Computed values

r2SCAN+rVV10 with HSE06 band edges gives a potassium substitutional on boron (K_B) in h-boron nitride (growth conditions giving the lowest defect formation energy) a formation energy with Fermi level at valence band top (charge +1) of 6.48 eV, a formation energy with Fermi level at valence band top (charge 0) of 6.99 eV, a formation energy with Fermi level at valence band top (charge -1) of 9.37 eV and a formation energy with Fermi level at valence band top (charge -2) of 13.20 eV. r2SCAN with HSE06 band edges gives a selenium vacancy (V_Se) in olivine-type Mg2SiSe4 (8d (0.17, 0.52, 0.25), at the defect's most favourable chemical potentials) (remark: further charges may be stable) a formation energy with Fermi level at valence band top (charge +2) of -0.12 eV, a formation energy with Fermi level at valence band top (charge +1) of 0.82 eV and a formation energy with Fermi level at valence band top (charge 0) of 2.02 eV.